Computed values

YAlS₃ (space group Pnma) by r²SCAN+rVV10 -> ΔH_f -1.8 eV per atom